Calculated properties

| Compound | Space group | Theory | Remark | Energy relative to the composition-weighted average of Sc3CuAl2 and Sc3AuAl2 in their P4/mmm forms [meV per atom] |
|---|---|---|---|---|
| Sc6CuAuAl4 | I4/mmm | DFT-PBEsol | doubtful: the cell and its end members may not have kept one structure | 2.809 |